Crystal	Space group	System	Method	Result
NiBa4SbO8	#65	-	r2SCAN+U	rms displacement along one axis at 298 K (Ba) 0.080 Å; rms displacement along one axis at 298 K (Ni) 0.068 Å; rms displacement along one axis at 298 K (Sb) 0.062 Å; rms displacement along one axis at 298 K (O) 0.092 Å
ZnSe	#160	conduction electrons	HSE06 with spin–orbit coupling	Seebeck coefficient at 300 K (doping 1e+18 per cm³) -242 μV/K; Seebeck coefficient at 300 K (doping 1e+19 per cm³) -86 μV/K; Seebeck coefficient at 300 K (doping 1e+20 per cm³) -24 μV/K
In2AgAsTe2	#119	at 300 K	r2SCAN+rVV10	median free path (heat carriers) 20 nm; median speed (heat carriers) 1.4 km/s; median lifetime (heat carriers) 14 ps
Y2Sr3O6	#139	conduction electrons	HSE06 with spin–orbit coupling	Seebeck coefficient at 900 K (doping 1e+18 per cm³) -521 μV/K; Seebeck coefficient at 900 K (doping 1e+19 per cm³) -325 μV/K; Seebeck coefficient at 900 K (doping 1e+20 per cm³) -147 μV/K
TaCuAg2S4	#31	-	r2SCAN meta-GGA	highest phonon frequency 431 cm-1; highest longitudinal phonon frequency at gamma 431 cm-1; mean phonon frequency 178 cm-1; Debye temperature of the mean phonon frequency 342 K; widest phonon gap 109 cm-1; zero point energy 33.1 meV/atom
ZrTiN	Pmmn	-	r2SCAN meta-GGA	nearest neighbours (Ti–N) 2.06 Å; nearest neighbours (Zr–N) 2.26 Å
PtZnMgO4	#74	at 300 K	r2SCAN meta-GGA	median free path (heat carriers) 200 nm; median speed (heat carriers) 3.1 km/s; median lifetime (heat carriers) 54 ps
Ba3GaB3O9	#148	at 600 K	r2SCAN meta-GGA	frequency below which heat is carried (50%) 51 cm-1; frequency below which heat is carried (90%) 117 cm-1
AlB2-type HoB2	-	-	r2SCAN meta-GGA	resistivity at 300 K (a) 14 μΩ cm; resistivity at 300 K (c) 15 μΩ cm
Hf2Y2O5S2	#139	-	r2SCAN meta-GGA	highest polar longitudinal frequency 957 cm-1
RhBi2AgO6	#146	-	HSE06 with spin–orbit coupling	undoped conductivity over relaxation time (600 K) 0.0044 ×10¹⁸ per Ω m s; undoped conductivity over relaxation time (900 K) 0.12 ×10¹⁸ per Ω m s
TiSc2CaO6	#146	-	r2SCAN meta-GGA	rms displacement at 298 K (Ca, c) 0.090 Å; rms displacement at 298 K (Ca, perpendicular to c) 0.078 Å; rms displacement at 298 K (Sc, c) 0.070 Å; rms displacement at 298 K (Sc, perpendicular to c) 0.067 Å; rms displacement at 298 K (Ti, c) 0.067 Å; rms displacement at 298 K (Ti, perpendicular to c) 0.064 Å